Simulation summary

We ran PBE0-D3(BJ) on r2SCAN+rVV10 geometries on the reaction Si-O + CH3OH → Si-OCH3 + H-O of one molecule with one Si-O bond in HfSiO₄ glass (lowest of all such bonds tested) (remark: the same calculation in r2SCAN+rVV10 missed its lab check on reaction energies; a learned potential made the glass; the search is unsure in glasses with a metal) and found that its reaction energy (from the free gas and the empty glass, negative if favourable) is -0.93 eV.
When (Na, Al)-codoped w-ZnO with Na on 25% and Al on 25% of cation sites (zero pressure, one Zn₂₄Na₁₂Al₁₂O₄₈ SQS) is calculated with r2SCAN+rVV10, the mean Born effective charge of Zn (perpendicular to c) is 1.98 e, the mean Born effective charge of Zn (along c) is 2.05 e, the mean Born effective charge of Na (perpendicular to c) is 1.00 e, the mean Born effective charge of Na (along c) is 1.04 e, the mean Born effective charge of Al (perpendicular to c) is 2.60 e and the mean Born effective charge of Al (along c) is 2.64 e.
When the 1st intermediate of Si-Ge cleavage by aq. HF₂⁻ (SiF₃-Ge(SiH₃)₃, cluster model for SiGe) (3 further explicit waters, etchant at 1 mol/L, associative path; at this point: adduct) is calculated with ωB97M-V/SMD//B3LYP-D4, the Si-Ge Wiberg bond order (bond to the leaving group) is 0.85, the intrinsic atomic orbital charge on the central Si is 1.75 e and the intrinsic atomic orbital charge on the leaving Ge is -0.39 e.
We ran r²SCAN on calcium diffusion along the Σ5 (310)[001] symmetric tilt grain boundary in fcc rhodium (remark: this method missed its lab check) and found that its energy of the substitutional Ca above the most stable state of Ca there is 0.00 eV, its energy of the pair of substitutional Ca and a vacancy on Rh sites above the most stable state of Ca there is 0.64 eV and its energy of the Ca interstitial or interstitialcy above the most stable state of Ca there is 0.88 eV.
We ran harmonic transition-state theory on rev-vdW-DF2 on the surface reaction (CH₃)₂NNH₂(ads) → N(CH₃)₂(ads) + NH₂(ads) on C₆H₆-covered Mo(110) (1.7 C₆H₆ per nm²) (cell cross-section 1.75 nm^2) (remark: this method missed its lab check on clean surfaces' barriers; may be too fast, as any rise to the separated fragments isn't counted) and found that its log10 of the forward rate constant in s⁻¹ (200 °C) is 11.5, its log10 of the forward rate constant in s⁻¹ (300 °C) is 11.9 and its log10 of the forward rate constant in s⁻¹ (400 °C) is 12.1.
When the Mg-N pair (Mg_Al–N_O) in corundum (alumina) (charge +1, spin 1/2, about C1 symmetry, nucleus: Al with 5 O at 1.85 to 1.97 Å and 1 N at 1.93 Å, 1.93 Å from the atom with the most spin) is calculated with HSE06, the quadrupole coupling eQVzz/h of ²⁷Al is -5.22 MHz, the field-gradient asymmetry η is 0.78, the net spin on the atom (in its Voronoi cell) is -0.003 electrons, the net s spin on the atom (in its PAW sphere) is -0.003 electrons and the net p spin on the atom (in its PAW sphere) is -0.004 electrons.
We ran HSE06-D3(BJ)//r2SCAN+rVV10 on the etch step (*Si)(*SiF)SiF2 + F(g) → (*SiF)SiF3 + *Si• (F• breaking the Si-Si back bond; once the site has reacted with 1 F2) on Si(110), with one F on each top Si atom (1.25 nm² cell) (remark: its k-points omit Γ, so the gap may be too wide) and found that its theoretical gap of the thin slab with its surface states (before the step) is 2.45 eV, its highest occupied level of the slab (before the step, relative to vacuum) is -7.45 eV, its lowest unoccupied level of the slab (before the step, relative to vacuum) is -4.99 eV and its theoretical gap of the thin slab with its surface states (with the products adsorbed) is 1.50 eV.
When an O atom (neighbours In at 2.10 Å (which has 5 O), In at 2.12 Å (4 O), Zn at 2.18 Å (4 O), In at 2.27 Å (5 O); 2.89 Å from the defect) at an O vacancy (charge 0; the missing O was bonded to 3 In and 1 Zn; nearest metals In at 1.2 Å, In at 2.2 Å, In at 2.4 Å, Zn at 2.6 Å and In at 3.6 Å) in amorphous In-Zn mixed oxide with a molar In-to-Zn ratio of 2:1 is calculated with r2SCAN with a full core hole (remark: such values missed their lab check; a learned potential made the glass; it may ionize in a larger cell), the shift of the onset of the O K-edge absorption (relative to the same atom without the defect) is 0.01 eV and the shift of the centroid of the O K-edge absorption (relative to the same atom without the defect) is -0.07 eV.
We ran r2SCAN+rVV10//rev-vdW-DF2 on SiH₃N(CH₃)₂(ads) → SiH₂N(CH₃)₂(ads) + H(ads) over Cp-precovered (1.9 per nm²) Co/Si-terminated CoSi(100) (cell cross-section 1.56 nm^2) (remark: the same calculation in rev-vdW-DF2 missed its lab check on clean surfaces' barriers; the slab's lower magnetic state isn't used) and found that its energy of the transition state relative to the gas-phase reactant is -2.10 eV.
When a substitutional Na dopant (Na_W) in cubic tungsten (W) (Pm3̄n, no. 223) (lowest-energy inequivalent site) is calculated with RPBE on r2SCAN geometries (remark: not checked against measurements), the solution energy (against bulk Na) is 4.32 eV.
When substitutional Mg on the Mo site (Mg_Mo) in orthorhombic molybdenum mononitride (MoN) (Pnma, no. 62) (chemical potentials bounded by the elemental phases or spontaneous vacancy formation, competing compounds not considered) is calculated with RPBE on r2SCAN geometries (remark: not checked against measurements; the perfect host can distort, which makes this less sure), the solution energy (Mo-rich, Mg from bulk Mg) is -0.70 eV and the solution energy (N-rich, Mg from bulk Mg) is -1.14 eV.
We ran HSE06 on B on C's site next to interstitial H in 3C-SiC (F-43m) (3C polytype, charge +1, spin 1/2, about C2v symmetry, nucleus: Si with 3 C at 1.87 to 1.88 Å and 1 B at 2.01 Å, 2.01 Å from the atom with the most spin, mean of 2 alike) (remark: probably depends on the cell's size) and found that its net spin on the atom (in its Voronoi cell) is 0.051 electrons, its net p spin on the atom (in its PAW sphere) is 0.029 electrons and its net d spin on the atom (in its PAW sphere) is 0.011 electrons.
We ran LAK ΔSCF on r2SCAN geometries on an In atom (with a share of the trapped electrons; neighbours O at 2.12, 2.15 and 2.26 Å; nearest metal Zn at 2.80 Å; 1.91 Å from the defect) at an O vacancy (charge 0; the missing O was bonded to 2 In and 2 Zn; nearest metals Zn at 1.8 Å, In at 1.9 Å, Zn at 2.1 Å, In at 2.4 Å and Ga at 3.4 Å) in a-InGaZnO (In:Ga:Zn = 4:2:3) (remark: not checked against measurements; a learned potential made the glass) and found that its core-level In 3d binding-energy shift (relative to its element's mean in the defect-free film) is -0.32 eV.
When a knocked-on tungsten atom in tungsten diselenide (WSe₂) (2H, PKA with 6 Se neighbours, 150 atoms, T = 0 K, r2SCAN+rVV10 lattice, direction [1 -0.71 -0.29 -0.73], 24° from the closest bond vector, passing 1.0 Å from the Se atom 2.3 Å ahead) is calculated with r2SCAN molecular dynamics (remark: not checked against measurements), the energy stored in the relaxed damage (after a recoil of 27.1 eV) is 8.57 eV, the energy stored in the relaxed damage (after a recoil of 29.7 eV) is 8.58 eV, the energy stored in the relaxed damage (after a recoil of 32.6 eV) is 15.26 eV and the energy stored in the relaxed damage (after a recoil of 35.7 eV) is 14.26 eV.
We ran r2SCAN with half a core hole on an O atom (neighbours Ga at 1.87 Å (which has 4 O), Zn at 2.19 Å (4 O), In at 2.31 Å (5 O), In at 2.35 Å (5 O); 2.79 Å from the defect) at an O vacancy (charge +2; the missing O was bonded to 3 In and 1 Zn; nearest metals In at 2.4 Å, In at 2.4 Å, In at 2.4 Å, Zn at 2.9 Å and In at 3.2 Å) in amorphous In-Ga-Zn oxide (In:Ga:Zn = 3:1:2) (remark: such values missed their lab check; a learned potential made the glass) and found that its shift of the onset of the O K-edge absorption (relative to the same atom without the defect) is -0.38 eV and its shift of the centroid of the O K-edge absorption (relative to the same atom without the defect) is -0.42 eV.
We ran rev-vdW-DF2 on the reaction TiCpCl3* → TiCl3* + (Cp)* on Si-terminated C54-TiSi2(111) precovered with 8.8 Si per nm² (cell cross-section 1.36 nm^2) (remark: this method missed its lab check on clean surfaces' barriers; it binds differently on the clean surface) and found that its energy of the transition state less that on the clean surface, both relative to the gas is 0.66 eV.